DFT results

r²SCAN gives the (101) surface plane of Cu3 Sc1 Y2 [P4/mmm, no. 123] (6.4 Å thin film) a density of states within about 0.2 eV of the Fermi energy of 0.998 states/eV per atom.
HSE predicts that the (11-20) surface plane of Cd3 Hg1 S5 Zn1 [R3m, no. 160] (6.1 Å thin film) has a surface energy per unit area of 0.37 J/m^2.
PET-OMat-S (machine-learned potential) gives As3 Ga4 In4 Sb5 [Cm, no. 8] a bulk elastic modulus of 44 GPa.
GGA-PBEsol predicts that the (110) surface plane of Pd5 Sn1 [C2/m, no. 12] (10.8 Å thin film) has a surface energy per unit area of 1.75 J/m^2.
r2SCAN+rVV10 gives C1 Mo1 N2 Nb2 [P3m1, no. 156] a density of states within about 0.4 eV of the Fermi energy of 0.202 states/eV per atom.
TM predicts that the (010) surface plane of Cd1 Hg4 Se1 Te4 [Imm2, no. 44] (9.1 Å thin film) has an electron affinity of 4.26 eV.
vdW-DF3-opt2 gives Hf6 N1 Zr2 [Fm-3m, no. 225] a density of states within about 0.2 eV of the Fermi energy of 1.086 states/eV per atom.
TM predicts that a nanosheet of Hf2 S6 Sn1 [P-31m, no. 162] (1-layer) (remark: doubtful: it includes the strain energy of another functional's geometry) has a ΔE<sub>f</sub> of -1.22 eV/atom.
GGA-PBEsol gives a Ga substitutional on Si (Ga<sub>Si</sub>) (site 2 of 2) in Ge1 Pt10 Si4 [P-1, no. 2] (1 out of 8) a density of states within about 0.4 eV of the Fermi energy of 0.236 states/eV per atom.
optB88-vdW predicts that double perovskite La<sub>2</sub>CoPtO<sub>6</sub> (remark: doubtful) has a computed widest band gap in the vicinity of the Fermi level of 0.348 eV.
r²SCAN gives the (001) surface of Pt4AuSn [P21/m] (6.9 Å film) a computed bandgap energy of 0.00 eV.
HSE predicts that Ir5 Nb3 Ta1 [Imm2, no. 44] has a ΔE<sub>f</sub> of -0.68 eV/atom.
r²SCAN predicts that neutral Mg on the Au site (Mg<sub>Au</sub>) in Au2 Mg1 Sc1 [Fm-3m, no. 225] (64 atoms per supercell, pure elements as reference) (remark: doubtful) has a formation enthalpy of 1.21 eV.
r2SCAN+rVV10 gives a neutral Mn-site vacancy (V<sub>Mn</sub>) (6-fold site) in Mn3 Nb6 O11 [P-3m1, no. 164] (40 atoms per supercell, pure elements as reference) (remark: not the ground state; doubtful: it includes the strain energy of another functional's geometry) a formation enthalpy of 1.47 eV.
rev-vdW-DF2 predicts that chalcopyrite CdSnAs<sub>2</sub> has a volume per atom of 29.6 Å3/atom.
BEEF-vdW gives the (001) surface plane of K2 Se4 Tl1 V1 [I-42m, no. 121] (15.3 Å thin film) (remark: doubtful: it includes the strain energy of another functional's geometry) a surface energy per unit area of 0.22 J/m^2.